First-principles data

At the r2SCAN+SOC level, Ca5PdAg4 [P4/mmm] (+1% uniaxial strain along [100]) shows a mean density of states in a window of roughly ±0.2 eV centred on E_F of 0.574 states/eV per atom, a strain energy per atom of 0.383 meV/atom and an axial stress under uniaxial loading (tensile positive) of 0.390 GPa.

At the r2SCAN meta-GGA level, ZnCdMnNbO6 [P1, no. 1] (spin polarisation off) shows a volume per atom of 10.6 Å3/atom.

At the HLE17 level, NaNbS2 [P-6m2, no. 187] (-2% biaxial strain parallel to (0001)) shows an electron effective mass m* of 0.65 mₑ.

According to PET-MAD-S 1.6 (machine-learned potential), V3MoC4 [I4/mmm, no. 139] has a shear modulus (VRH average) of 162.2 GPa, an aggregate Young's modulus Y (VRH) of 399.1 GPa, a C11 of 552.1 GPa, a C12 of 93.14 GPa, a C13 of 94.52 GPa and a C33 of 546.9 GPa.